Relaxed structures from a DFT study of these cases:
- a Si vacancy with added 3 H near the interface of pseudomorphic Si0.75Ge0.25 on Si(001)
- a Si vacancy near the interface of pseudomorphic Si0.75Ge0.25 on Si(001)

They can include metastable forms and reference structures, such as a clean host or a free molecule. Learned potentials proposed many of the starting structures, and made any amorphous part.

A periodic cell (Ge30H3Si209, net moment 1 μB), relaxed in r2SCAN:
242
Lattice="12.174 0 0 0 12.174 0 0 0 32.9198" pbc="T T T"
Si 7.918 0.598 0.694
Si 11.567 1.852 0.699
Si 3.041 3.031 0.716
Si 6.684 4.286 0.696
Ge 10.347 5.475 0.72
Si 1.833 6.684 0.714
Si 5.474 7.925 0.712
Ge 9.125 9.134 0.719
Ge 0.632 10.308 0.696
Si 4.273 11.564 0.72
Ge 0.015 0.023 2.092
Si 3.661 1.214 2.084
Ge 7.311 2.442 2.087
Si 10.97 3.632 2.109
Si 2.408 4.849 2.066
Si 6.107 6.107 2.06
Si 9.752 7.308 2.123
Si 1.232 8.479 2.111
Si 4.859 9.737 2.092
Si 8.475 10.977 2.092
Ge 4.249 5.495 3.441
Si 7.912 6.708 3.441
Si 1.864 0.608 3.47
Si 5.47 1.796 3.464
Si 9.163 3.029 3.479
Si 0.603 4.273 3.462
Si 11.581 7.893 3.478
Si 3.041 9.134 3.468
Si 6.672 10.351 3.464
Ge 10.308 11.566 3.499
Si 6.088 0.001 4.841
Si 3.611 7.316 4.842
Si 7.295 8.514 4.793
Si 10.972 9.707 4.83
Si 2.465 10.971 4.826
Si 9.719 1.242 4.893
Ge 1.209 2.432 4.869
Ge 4.868 3.624 4.877
Ge 8.531 4.876 4.855
Si 0.003 6.075 4.858
Si 7.887 0.637 6.223
Si 1.82 6.681 6.224
Ge 5.478 7.881 6.204
Ge 9.134 9.078 6.203
Ge 0.618 10.364 6.223
Si 4.26 11.611 6.2
Si 11.533 1.824 6.268
Si 3.028 3.047 6.282
Si 6.705 4.25 6.262
Si 10.38 5.463 6.252
Si 12.169 0.025 7.638
Si 3.652 1.221 7.616
Si 7.3 2.436 7.618
Si 10.956 3.648 7.636
Si 2.425 4.875 7.621
Si 6.077 6.051 7.623
Si 9.719 7.247 7.619
Si 1.205 8.496 7.582
Ge 4.877 9.78 7.596
Ge 8.535 10.972 7.612
Si 1.827 0.627 8.983
Si 5.472 1.849 8.976
Si 9.123 3.027 8.992
Si 0.609 4.264 8.998
Si 4.258 5.443 8.983
Si 7.9 6.646 8.973
Ge 11.551 7.912 9
Ge 3.001 9.141 8.996
Si 6.705 10.348 8.994
Si 10.372 11.571 9.019
Si 8.483 4.838 10.349
Ge 6.107 0.017 10.367
Si 9.727 1.208 10.362
Si 1.248 2.449 10.353
Si 4.862 3.642 10.373
Si 0.02 6.073 10.381
Ge 3.652 7.265 10.401
Ge 7.307 8.5 10.373
Si 10.946 9.758 10.406
Si 2.368 10.984 10.365
Ge 11.585 1.794 11.736
Si 3.041 3.053 11.749
Si 6.683 4.249 11.743
Ge 10.314 5.504 11.73
Si 7.942 0.617 11.772
Si 1.803 6.671 11.786
Si 5.488 7.871 11.787
Si 9.129 9.155 11.773
Si 0.6 10.34 11.763
Ge 4.208 11.577 11.751
Si 3.606 1.24 13.137
Si 7.309 2.438 13.109
Si 2.443 4.86 13.139
Si 6.089 6.056 13.143
Si 9.689 7.332 13.134
Si 1.231 8.521 13.118
Si 8.52 10.966 13.145
Ge 10.951 3.653 13.167
Ge 4.857 9.711 13.168
Si 0.004 12.134 13.154
Si 1.823 0.575 14.506
Ge 5.468 1.824 14.518
Si 9.081 3.05 14.511
Si 0.643 4.254 14.512
Si 4.261 5.471 14.513
Si 7.894 6.697 14.516
Ge 11.546 7.94 14.5
Si 6.705 10.362 14.526
Si 10.347 11.553 14.507
Si 3.005 9.101 14.552
Ge 9.712 1.215 15.902
Ge 1.224 2.416 15.909
Si 4.864 3.675 15.911
Si 8.49 4.858 15.87
Ge 0.007 6.065 15.913
Si 3.647 7.281 15.896
Si 7.274 8.53 15.872
Si 10.933 9.765 15.908
Si 2.418 10.944 15.895
Si 6.073 12.147 15.917
Si 10.301 5.424 17.239
Si 9.085 9.147 17.227
Si 7.873 0.593 17.296
Si 11.553 1.826 17.305
Si 3.072 3.047 17.291
Si 6.688 4.27 17.268
Si 1.849 6.684 17.3
Si 5.465 7.915 17.262
Si 0.587 10.359 17.271
Si 4.241 11.546 17.27
Si 9.637 7.27 18.506
Si 3.662 1.208 18.638
Si 7.294 2.442 18.637
Si 6.083 6.094 18.635
Si 1.308 8.556 18.573
Si 4.865 9.733 18.644
Si 8.514 10.95 18.646
Si 12.172 0.002 18.653
Si 10.946 3.652 18.653
Si 2.445 4.857 18.659
H 10.865 7.666 19.23
Si 1.84 0.59 20.003
Si 5.481 1.824 20.008
Si 9.115 3.061 20.006
Si 0.627 4.207 20.008
Si 4.27 5.474 20.01
Si 7.908 6.709 19.998
Si 3.045 9.123 20.023
Si 6.693 10.35 20.005
Si 10.328 11.619 20.006
H 12.003 7.107 20.548
H 11.406 8.813 20.544
Si 6.095 0.002 21.369
Si 9.727 1.252 21.373
Si 1.234 2.4 21.372
Si 4.879 3.65 21.372
Si 8.526 4.888 21.362
Si 0.086 5.964 21.449
Si 3.665 7.295 21.376
Si 7.314 8.532 21.366
Si 10.945 9.887 21.448
Si 2.446 10.953 21.377
Si 7.916 0.611 22.735
Si 11.57 1.828 22.734
Si 3.054 3.041 22.734
Si 6.707 4.265 22.73
Si 10.354 5.476 22.735
Si 5.492 7.914 22.73
Si 9.131 9.14 22.741
Si 4.272 11.567 22.733
Si 1.874 6.677 22.776
Si 0.633 10.386 22.771
Si 0.014 0.025 24.124
Si 3.663 1.219 24.096
Si 7.313 2.438 24.095
Si 10.963 3.653 24.099
Si 2.467 4.855 24.124
Si 6.099 6.088 24.094
Si 9.755 7.309 24.09
Si 1.225 8.523 24.097
Si 4.88 9.74 24.092
Si 8.523 10.962 24.104
Si 1.842 0.628 25.472
Si 5.488 1.828 25.456
Si 9.139 3.039 25.459
Si 0.618 4.263 25.461
Si 4.287 5.473 25.471
Si 7.928 6.696 25.45
Si 11.575 7.916 25.459
Si 3.053 9.134 25.453
Si 6.699 10.35 25.461
Si 10.354 11.569 25.463
Si 6.09 0.002 26.819
Si 9.745 1.219 26.826
Si 1.228 2.446 26.831
Si 4.887 3.648 26.827
Si 8.53 4.868 26.815
Si 0.007 6.089 26.82
Si 3.662 7.307 26.814
Si 7.315 8.52 26.813
Si 10.964 9.741 26.819
Si 2.444 10.961 26.816
Si 7.915 0.608 28.181
Si 11.573 1.83 28.184
Si 3.057 3.052 28.186
Si 6.708 4.257 28.184
Si 10.353 5.475 28.177
Si 1.836 6.7 28.175
Si 5.488 7.911 28.171
Si 9.137 9.132 28.178
Si 0.618 10.351 28.175
Si 4.265 11.569 28.181
Si 0.011 0.001 29.537
Si 3.658 1.222 29.544
Si 7.308 2.43 29.546
Si 10.962 3.654 29.547
Si 2.445 4.878 29.54
Si 6.086 6.084 29.535
Si 9.74 7.3 29.533
Si 1.227 8.526 29.536
Si 4.88 9.736 29.53
Si 8.526 10.958 29.54
Si 1.833 0.609 30.902
Si 5.48 1.827 30.91
Si 9.132 3.039 30.903
Si 0.621 4.266 30.899
Si 4.264 5.482 30.907
Si 7.909 6.696 30.891
Si 11.569 7.908 30.884
Si 3.06 9.126 30.895
Si 6.697 10.349 30.896
Si 10.357 11.572 30.893
Si 8.499 4.866 32.246
Si 7.28 8.514 32.249
Si 10.957 9.734 32.227
Si 2.477 10.959 32.247
Si 9.747 1.216 32.267
Si 1.223 2.437 32.261
Si 4.861 3.654 32.271
Si 0.022 6.097 32.252
Si 3.654 7.305 32.273
Si 6.09 12.17 32.265

A periodic cell (Ge30H3Si209, charge -1), relaxed in r2SCAN:
242
Lattice="12.174 0 0 0 12.174 0 0 0 32.9198" pbc="T T T"
Si 7.914 0.602 0.692
Si 11.562 1.857 0.698
Si 3.036 3.035 0.714
Si 6.679 4.29 0.694
Ge 10.342 5.478 0.717
Si 1.828 6.687 0.712
Si 5.468 7.929 0.711
Ge 9.12 9.137 0.717
Ge 0.627 10.311 0.694
Si 4.268 11.567 0.718
Ge 0.012 0.028 2.091
Si 3.658 1.218 2.084
Ge 7.308 2.446 2.086
Si 10.966 3.637 2.109
Si 2.405 4.853 2.064
Si 6.104 6.111 2.059
Si 9.749 7.312 2.122
Si 1.229 8.483 2.111
Si 4.856 9.742 2.092
Si 8.472 10.981 2.091
Ge 4.247 5.499 3.441
Si 7.91 6.713 3.441
Si 1.862 0.612 3.47
Si 5.468 1.8 3.464
Si 9.16 3.033 3.479
Si 0.601 4.278 3.462
Si 11.579 7.898 3.479
Si 3.038 9.138 3.469
Si 6.67 10.357 3.465
Ge 10.306 11.571 3.499
Si 6.087 0.006 4.842
Si 3.611 7.321 4.843
Si 7.295 8.52 4.794
Si 10.972 9.713 4.832
Si 2.464 10.976 4.827
Si 9.719 1.247 4.895
Ge 1.208 2.437 4.87
Ge 4.868 3.629 4.878
Ge 8.531 4.882 4.856
Si 0.003 6.081 4.858
Si 7.887 0.643 6.225
Si 1.821 6.686 6.227
Ge 5.478 7.887 6.206
Ge 9.134 9.084 6.205
Ge 0.618 10.37 6.225
Si 4.259 11.617 6.203
Si 11.533 1.829 6.27
Si 3.029 3.052 6.284
Si 6.705 4.256 6.264
Si 10.381 5.468 6.253
Si 12.17 0.031 7.642
Si 3.654 1.228 7.62
Si 7.302 2.443 7.621
Si 10.958 3.654 7.639
Si 2.427 4.88 7.624
Si 6.08 6.057 7.625
Si 9.722 7.253 7.62
Si 1.207 8.502 7.586
Ge 4.879 9.787 7.6
Ge 8.537 10.979 7.615
Si 1.83 0.634 8.988
Si 5.475 1.857 8.979
Si 9.126 3.033 8.995
Si 0.612 4.27 9.002
Si 4.261 5.45 8.986
Si 7.904 6.652 8.976
Ge 11.554 7.918 9.005
Ge 3.004 9.147 9.001
Si 6.708 10.356 8.999
Si 10.374 11.578 9.024
Ge 6.113 0.027 10.373
Si 9.73 1.216 10.367
Si 1.25 2.456 10.36
Si 4.867 3.651 10.377
Si 8.489 4.846 10.353
Si 0.024 6.079 10.386
Ge 3.657 7.271 10.408
Ge 7.313 8.507 10.376
Si 10.95 9.765 10.412
Si 2.373 10.991 10.371
Ge 11.587 1.801 11.746
Si 6.69 4.256 11.747
Ge 10.32 5.51 11.737
Si 7.947 0.626 11.781
Si 3.045 3.064 11.753
Si 1.807 6.677 11.793
Si 5.497 7.877 11.791
Si 9.134 9.162 11.779
Si 0.605 10.347 11.769
Ge 4.214 11.586 11.756
Si 3.615 1.254 13.139
Si 7.317 2.449 13.119
Si 6.099 6.062 13.148
Si 9.696 7.339 13.14
Si 1.236 8.529 13.124
Ge 10.954 3.661 13.179
Si 2.444 4.868 13.15
Ge 4.87 9.719 13.171
Si 8.527 10.974 13.153
Si 0.007 12.14 13.163
Si 1.831 0.594 14.505
Ge 5.476 1.833 14.527
Si 9.086 3.061 14.528
Si 0.644 4.261 14.528
Si 4.271 5.477 14.515
Si 7.903 6.704 14.524
Ge 11.552 7.95 14.509
Si 3.018 9.112 14.548
Si 6.716 10.369 14.536
Si 10.352 11.557 14.521
Ge 9.718 1.222 15.916
Ge 1.222 2.42 15.925
Si 4.868 3.683 15.92
Si 8.502 4.874 15.891
Ge 0.012 6.078 15.929
Si 3.666 7.29 15.89
Si 7.295 8.537 15.881
Si 10.947 9.772 15.926
Si 2.442 10.969 15.879
Si 6.09 12.158 15.927
Si 0.624 10.396 17.248
Si 7.886 0.594 17.316
Si 11.554 1.823 17.329
Si 3.072 3.053 17.302
Si 6.691 4.276 17.28
Si 10.309 5.447 17.272
Si 1.878 6.694 17.285
Si 5.481 7.922 17.264
Si 9.098 9.153 17.252
Si 4.257 11.56 17.271
Si 3.66 1.212 18.648
Si 7.296 2.446 18.647
Si 6.057 6.091 18.645
Si 9.601 7.274 18.552
Si 1.351 8.589 18.553
Si 4.901 9.75 18.644
Si 10.934 3.654 18.665
Si 2.43 4.866 18.664
Si 8.549 10.961 18.672
Si 12.159 12.164 18.675
H 10.694 7.724 19.437
H 0.202 8.314 19.441
Si 1.834 0.59 20.009
Si 5.479 1.825 20.014
Si 9.113 3.049 20.025
Si 0.606 4.233 20.015
Si 4.249 5.476 20.018
Si 7.863 6.705 20.012
Si 3.09 9.152 20.011
Si 6.717 10.352 20.011
Si 10.37 11.513 20.074
H 11.816 7.18 20.726
Si 11.003 9.595 21.266
Si 6.09 -0.001 21.374
Si 9.736 1.209 21.354
Si 1.218 2.41 21.369
Si 4.869 3.651 21.376
Si 8.515 4.885 21.368
Si 3.654 7.308 21.374
Si 7.324 8.541 21.39
Si 2.417 10.945 21.386
Si 0.04 5.972 21.477
Si 7.921 0.6 22.733
Si 11.557 1.812 22.731
Si 3.04 3.042 22.733
Si 6.697 4.263 22.735
Si 5.485 7.923 22.73
Si 9.192 9.172 22.696
Si 0.536 10.341 22.691
Si 4.253 11.565 22.728
Si 10.332 5.455 22.768
Si 1.852 6.688 22.771
Si 3.65 1.216 24.095
Si 7.306 2.428 24.09
Si 10.946 3.628 24.109
Si 2.455 4.863 24.115
Si 6.089 6.093 24.094
Si 9.736 7.328 24.074
Si 1.204 8.545 24.076
Si 4.866 9.744 24.096
Si 8.514 10.939 24.093
Si 0.013 12.16 24.088
Si 7.922 6.704 25.445
Si 11.564 7.914 25.443
Si 3.031 9.139 25.443
Si 10.347 11.566 25.442
Si 1.819 0.621 25.457
Si 5.478 1.826 25.452
Si 9.124 3.028 25.467
Si 0.607 4.261 25.455
Si 4.275 5.476 25.467
Si 6.689 10.357 25.459
Si 6.075 0.001 26.82
Si 9.737 1.205 26.822
Si 1.222 2.444 26.823
Si 4.878 3.649 26.821
Si 8.52 4.871 26.809
Si 12.171 6.092 26.81
Si 3.648 7.313 26.806
Si 7.302 8.525 26.809
Si 10.955 9.741 26.806
Si 2.433 10.965 26.81
Si 7.905 0.605 28.177
Si 11.565 1.83 28.177
Si 3.047 3.053 28.181
Si 6.699 4.259 28.179
Si 10.345 5.476 28.17
Si 1.826 6.701 28.169
Si 5.476 7.914 28.166
Si 9.129 9.133 28.17
Si 0.607 10.351 28.167
Si 4.25 11.573 28.18
Si 0.003 0.002 29.532
Si 3.647 1.225 29.543
Si 7.301 2.431 29.54
Si 10.955 3.655 29.541
Si 2.438 4.881 29.535
Si 6.077 6.088 29.531
Si 9.732 7.303 29.527
Si 1.219 8.528 29.53
Si 4.87 9.739 29.527
Si 8.518 10.957 29.537
Si 1.823 0.613 30.901
Si 5.473 1.83 30.907
Si 9.125 3.041 30.899
Si 0.615 4.268 30.894
Si 4.256 5.485 30.905
Si 7.902 6.699 30.886
Si 11.562 7.91 30.879
Si 3.051 9.128 30.892
Si 6.689 10.35 30.893
Si 10.349 11.575 30.889
Si 8.494 4.869 32.242
Si 0.017 6.1 32.248
Si 7.274 8.517 32.247
Si 10.952 9.737 32.224
Si 2.471 10.963 32.244
Si 6.085 -0.001 32.263
Si 9.742 1.219 32.264
Si 1.216 2.441 32.26
Si 4.856 3.657 32.268
Si 3.649 7.309 32.272

A periodic cell (Ge30H3Si209, charge -1), relaxed in r2SCAN:
242
Lattice="12.174 0 0 0 12.174 0 0 0 32.9198" pbc="T T T"
Si 7.917 0.596 0.693
Si 11.566 1.85 0.7
Si 3.039 3.029 0.716
Si 6.682 4.284 0.695
Ge 10.346 5.472 0.719
Si 1.831 6.681 0.714
Si 5.471 7.921 0.713
Ge 9.123 9.132 0.718
Ge 0.63 10.305 0.695
Si 4.271 11.561 0.72
Ge 0.016 0.021 2.092
Si 3.661 1.212 2.085
Ge 7.312 2.44 2.087
Si 10.97 3.63 2.11
Si 2.409 4.847 2.066
Si 6.107 6.104 2.061
Si 9.753 7.306 2.123
Si 1.232 8.477 2.112
Si 4.859 9.735 2.093
Si 8.476 10.975 2.092
Ge 4.251 5.492 3.443
Si 7.913 6.707 3.442
Si 1.866 0.606 3.472
Si 5.472 1.794 3.466
Si 9.164 3.026 3.481
Si 0.605 4.271 3.464
Si 11.583 7.891 3.48
Si 3.042 9.131 3.47
Si 6.674 10.349 3.465
Ge 10.309 11.564 3.5
Si 6.091 -0.001 4.843
Si 3.614 7.314 4.845
Si 7.298 8.513 4.795
Si 10.976 9.706 4.833
Si 2.468 10.969 4.829
Si 9.723 1.24 4.896
Ge 1.212 2.43 4.872
Ge 4.872 3.622 4.88
Ge 8.535 4.875 4.857
Si 0.007 6.074 4.86
Si 7.891 0.636 6.226
Si 1.825 6.679 6.228
Ge 5.482 7.88 6.207
Ge 9.138 9.076 6.207
Ge 0.622 10.363 6.226
Si 4.264 11.61 6.204
Si 11.537 1.821 6.272
Si 3.033 3.045 6.286
Si 6.71 4.249 6.265
Si 10.385 5.461 6.255
Si 0.001 0.023 7.644
Si 3.658 1.22 7.621
Si 7.306 2.435 7.622
Si 10.962 3.646 7.64
Si 2.431 4.873 7.626
Si 6.084 6.05 7.627
Si 9.726 7.245 7.622
Si 1.211 8.494 7.587
Ge 4.883 9.779 7.601
Ge 8.541 10.971 7.616
Si 1.835 0.626 8.99
Si 5.479 1.849 8.981
Si 9.131 3.025 8.997
Si 0.616 4.262 9.004
Si 4.265 5.442 8.988
Si 7.908 6.645 8.977
Ge 11.558 7.91 9.006
Ge 3.008 9.139 9.003
Si 6.712 10.348 9
Si 10.378 11.57 9.025
Ge 6.117 0.018 10.373
Si 9.735 1.208 10.37
Si 1.255 2.448 10.361
Si 4.871 3.643 10.379
Si 8.494 4.838 10.353
Si 0.028 6.071 10.388
Ge 3.661 7.264 10.408
Ge 7.318 8.499 10.377
Si 10.955 9.757 10.413
Si 2.378 10.983 10.374
Ge 11.593 1.793 11.747
Si 6.696 4.248 11.747
Ge 10.324 5.501 11.738
Si 7.95 0.616 11.782
Si 3.049 3.054 11.755
Si 1.812 6.669 11.794
Si 5.501 7.869 11.792
Si 9.14 9.154 11.781
Si 0.609 10.339 11.771
Ge 4.221 11.577 11.759
Si 3.617 1.243 13.142
Si 7.319 2.439 13.119
Si 6.106 6.054 13.147
Si 9.702 7.331 13.142
Si 1.241 8.521 13.126
Ge 10.96 3.652 13.18
Si 2.449 4.859 13.15
Ge 4.878 9.711 13.175
Si 8.533 10.966 13.155
Si 0.013 12.132 13.165
Si 1.835 0.582 14.511
Ge 5.477 1.826 14.528
Si 9.089 3.05 14.525
Si 0.649 4.255 14.529
Si 4.28 5.465 14.512
Si 7.908 6.695 14.525
Ge 11.558 7.938 14.511
Si 3.024 9.102 14.549
Si 6.726 10.355 14.543
Si 10.357 11.551 14.523
Ge 9.727 1.217 15.918
Ge 1.23 2.415 15.925
Si 4.867 3.674 15.926
Si 8.502 4.86 15.885
Ge 0.018 6.07 15.936
Si 3.679 7.279 15.883
Si 7.308 8.525 15.893
Si 10.953 9.763 15.924
Si 2.444 10.954 15.887
Si 6.09 12.149 15.923
Si 7.884 0.594 17.308
Si 11.56 1.832 17.33
Si 3.07 3.054 17.313
Si 6.693 4.269 17.279
Si 10.307 5.425 17.266
Si 1.899 6.677 17.279
Si 5.486 7.913 17.265
Si 9.12 9.135 17.264
Si 0.623 10.374 17.257
Si 4.26 11.553 17.274
Si 3.663 1.207 18.647
Si 7.299 2.441 18.65
Si 6.054 6.082 18.648
Si 9.616 7.245 18.561
Si 1.36 8.56 18.552
Si 4.898 9.741 18.643
Si 10.962 3.66 18.682
Si 2.41 4.856 18.682
Si 8.53 10.95 18.657
Si 0.013 12.17 18.66
H 0.276 8.081 19.434
H 10.767 7.476 19.461
Si 1.839 0.604 20.018
Si 5.479 1.827 20.015
Si 9.118 3.061 20.018
Si 4.242 5.473 20.017
Si 7.867 6.683 20.011
Si 3.093 9.131 20.015
Si 6.709 10.348 20.015
Si 10.347 11.592 20.015
Si 0.582 4.313 20.076
H 11.316 8.64 20.73
Si 12.128 6.231 21.27
Si 6.091 0.001 21.375
Si 9.735 1.239 21.374
Si 1.216 2.442 21.353
Si 4.87 3.652 21.378
Si 8.538 4.887 21.387
Si 3.629 7.289 21.388
Si 7.3 8.521 21.378
Si 2.44 10.948 21.37
Si 10.917 9.853 21.477
Si 7.915 0.61 22.738
Si 11.571 1.841 22.733
Si 3.034 3.051 22.732
Si 6.705 4.263 22.732
Si 10.418 5.488 22.692
Si 1.765 6.658 22.697
Si 5.468 7.905 22.732
Si 4.261 11.566 22.734
Si 9.103 9.141 22.773
Si 0.623 10.373 22.769
Si 0.009 0.025 24.11
Si 3.65 1.224 24.09
Si 7.306 2.437 24.098
Si 10.942 3.668 24.088
Si 2.441 4.888 24.09
Si 6.089 6.084 24.098
Si 9.75 7.283 24.077
Si 1.219 8.5 24.076
Si 4.866 9.735 24.094
Si 8.5 10.964 24.12
Si 0.609 4.264 25.441
Si 7.925 6.689 25.446
Si 11.564 7.914 25.444
Si 3.034 9.124 25.445
Si 1.831 0.625 25.467
Si 5.477 1.825 25.453
Si 9.136 3.033 25.459
Si 4.265 5.468 25.458
Si 6.679 10.349 25.471
Si 10.348 11.568 25.459
Si 6.075 0.002 26.824
Si 9.735 1.213 26.827
Si 1.219 2.451 26.819
Si 4.878 3.65 26.82
Si 8.521 4.861 26.814
Si 0 6.087 26.808
Si 3.655 7.301 26.807
Si 7.308 8.513 26.81
Si 10.958 9.736 26.811
Si 2.434 10.955 26.809
Si 7.907 0.601 28.182
Si 11.568 1.829 28.178
Si 3.049 3.049 28.178
Si 6.7 4.252 28.181
Si 10.349 5.473 28.17
Si 1.828 6.697 28.168
Si 5.48 7.906 28.167
Si 9.131 9.129 28.173
Si 0.61 10.348 28.17
Si 4.252 11.565 28.181
Si 0.006 0 29.532
Si 3.649 1.221 29.542
Si 7.303 2.427 29.544
Si 10.958 3.653 29.543
Si 2.439 4.876 29.534
Si 6.081 6.08 29.533
Si 9.735 7.297 29.528
Si 1.222 8.523 29.531
Si 4.874 9.731 29.527
Si 8.519 10.952 29.54
Si 1.827 0.607 30.901
Si 5.475 1.824 30.908
Si 9.129 3.036 30.901
Si 0.618 4.263 30.896
Si 4.258 5.479 30.905
Si 7.905 6.693 30.888
Si 11.565 7.905 30.881
Si 3.055 9.122 30.893
Si 6.691 10.343 30.896
Si 10.352 11.57 30.89
Si 8.497 4.864 32.244
Si 7.277 8.51 32.249
Si 10.955 9.732 32.225
Si 2.475 10.957 32.245
Si 9.746 1.214 32.266
Si 1.22 2.436 32.261
Si 4.858 3.651 32.269
Si 0.02 6.095 32.25
Si 3.652 7.302 32.272
Si 6.088 12.167 32.264
